At the DFT-r2SCAN level, Ruddlesden-Popper Ba2SnO4 (I4/mmm) (+1% uniaxial strain along [110]) shows an E_onset (α = 10 μm⁻¹) of 4.566 eV, a 589 nm reflectivity of 11.88 %, a n(589 nm) of 2.052, an absorption index k at 589 nm of 0.000, a n(193 nm) of 2.510 and an absorption index k at 193 nm of 0.803.
According to DFT-PBEsol, Ti3Co5Al2 (P4/mmm) has a net magnetic moment μ of 0.20 μB/atom.
According to DFT-r2SCAN, CsCuBr2 (P4/nmm) (remark: doubtful: the result may have an error that comes from the set-up or the analysis) has an electron effective mass of 0.35 mₑ.
At the DFT-r2SCAN level, Sn4Ge5Si5 (R3m) (+2% biaxial strain in the (0001) plane) shows a lattice strain perpendicular to the (0001) planes of -0.802 %.
At the DFT-r2SCAN level, Mg3RuPd2Ge3 (P-62m) shows a ρ_calc of 6.948 g/cm^3, an avg. NN distance r_NN of 2.639 Å, a lattice parameter a of 7.217 Å, a c-axis lattice parameter of 3.204 Å and an avg. NN distance at the Ge site (4 neighbors) of 2.596 Å.
At the DFT-r2SCAN level, Rb6GaBAs4 (C2) (on the lattice of Cs6GaBAs4) shows an electron effective mass of 0.36 mₑ.
At the DFT-HSE06 level, KMn2H7 (Cmmm) shows a volume per atom of 9.9 Å^3/atom.
According to r²SCAN+D3(BJ), ZrP2O6Cl2 (P-3m1) has a ΔE_f of -2.56 eV per atom.